## orthorhombic MgFePdPt (Pmmm)
PBEsol results
formation energy per atom: -0.4 eV atom⁻¹

## PtAu2Ni4 (Cmmm)
PBEsol results
formation energy per atom: 0.1 eV atom⁻¹

## URh2Ge2 (Fmmm)
HSE06 results
formation energy per atom: -1.0 eV atom⁻¹

## CuScS2 (P-4m2)
r²SCAN results
formation energy per atom: -1.4 eV atom⁻¹

## orthorhombic Y₄PdPtN₄ (Cmmm)
PBEsol results
formation energy per atom: -1.5 eV atom⁻¹

## Ca2MgAsN (P4/mmm)
PBEsol results
formation energy per atom: -1.0 eV atom⁻¹

## Hf4ZrS5Se5 (P3m1)
SevenNet-0+D3(BJ) (machine-learned potential) results
formation energy per atom: -1.5 eV atom⁻¹

## tetragonal Ti₃RuRh₂ (P4/mmm)
TPSS results
remark: doubtful: it includes the strain energy of another functional's geometry
formation energy per atom: -0.7 eV atom⁻¹

## YScNb2Si2 (Ima2)
PBEsol results
formation energy per atom: -0.7 eV atom⁻¹

## tetragonal Ta₄V₅ (I4/mmm)
WC results
remark: doubtful: it includes the strain energy of another functional's geometry
formation energy per atom: 0.0 eV atom⁻¹

## Pd3Sn7 (Im-3m)
rev-vdW-DF2 results
remark: doubtful: it includes the strain energy of another functional's geometry
formation energy per atom: -0.3 eV atom⁻¹

## D022 niobium trialuminide (I4/mmm)
rSCAN results
remark: doubtful: it includes the strain energy of another functional's geometry
formation energy per atom: -0.5 eV atom⁻¹

## tetragonal HgPbS₂ (P4̄m2)
vdW-DF-cx results
formation energy per atom: -0.2 eV atom⁻¹

## rhombohedral Mg₂Cd₅Te₇ (R3m)
PBEsol results
formation energy per atom: -0.5 eV atom⁻¹

## C16H24Cl4CuN2 (C2)
rVV10 results
formation energy per atom: -0.3 eV atom⁻¹

## orthorhombic IrPd₅Ni₆ (Pmm2)
MACE-MPA-0 (machine-learned potential) results
formation energy per atom: 0.1 eV atom⁻¹